According to MACE-MPA-0 (machine-learned potential), Pb3CGe2 in I-4m2 (remark: without LO-TO splitting) has a highest phonon wavenumber at q = 0 (without LO–TO splitting) of 346 1/cm.
At the AM05 level, CaMgAu2 in P4/mmm (remark: without LO-TO splitting) shows a highest phonon wavenumber at q = 0 (without LO–TO splitting) of 242 1/cm.
According to r2SCAN, VGeP in I4mm (remark: without LO-TO splitting) has a highest phonon wavenumber at q = 0 (without LO–TO splitting) of 317 1/cm.
According to PET-OMat-S+D3(BJ) (machine-learned potential), SiSSe in C2/m (at 4 GPa) (remark: without LO-TO splitting) has a highest phonon wavenumber at q = 0 (without LO–TO splitting) of 578 1/cm.
At the PET-OMat-S (machine-learned potential) level, Zr4LiCu in Cmmm (remark: without LO-TO splitting) shows a highest phonon wavenumber at q = 0 (without LO–TO splitting) of 392 1/cm.
According to r2SCAN, CaYZn4 in Immm (remark: without LO-TO splitting) has a highest phonon wavenumber at q = 0 (without LO–TO splitting) of 209 1/cm.
According to BLYP+D4, Be2Hg2STe3 in Pmm2 (remark: without LO-TO splitting) has a highest phonon wavenumber at q = 0 (without LO–TO splitting) of 486 1/cm.
According to PBEsol, Pb6CdSTe6 in R3m (remark: without LO-TO splitting) has a highest phonon wavenumber at q = 0 (without LO–TO splitting) of 186 1/cm.
According to PBEsol, Ta2NbWC2 in P3m1 (remark: without LO-TO splitting) has a highest phonon wavenumber at q = 0 (without LO–TO splitting) of 672 1/cm.
According to LDA, ZrSn2Se6 in R-3 (remark: without LO-TO splitting) has a highest phonon wavenumber at q = 0 (without LO–TO splitting) of 240 1/cm.
According to PBEsol, Li2CdI4 in Cmmm (remark: without LO-TO splitting) has a highest phonon wavenumber at q = 0 (without LO–TO splitting) of 270 1/cm.
According to MACE-MPA-0 (machine-learned potential), HfTiOS in P63mc (remark: doubtful: it relaxed to a cell whose proportions differ from the given one's by over 8%; without LO-TO splitting) has a highest phonon wavenumber at q = 0 (without LO–TO splitting) of 303 1/cm.
According to PET-MAD-S 1.6+D3(BJ) (machine-learned potential), Rb4ClBr3 in Pm-3m (-1.2% uniaxial strain along [110]) (remark: without LO-TO splitting) has a highest phonon wavenumber at q = 0 (without LO–TO splitting) of 109 1/cm.
According to HSE06, Ta2P3 in P-6m2 (in the Mo2P3 lattice) (remark: without LO-TO splitting) has a highest phonon wavenumber at q = 0 (without LO–TO splitting) of 677 1/cm.
At the MACE-MPA-0 (machine-learned potential) level, LaGa2AlSb4 in C2/m (remark: without LO-TO splitting) shows a highest phonon wavenumber at q = 0 (without LO–TO splitting) of 188 1/cm.
At the PET-OMat-S (machine-learned potential) level, NiAlSb in F-43m (remark: without LO-TO splitting) shows a highest phonon wavenumber at q = 0 (without LO–TO splitting) of 227 1/cm.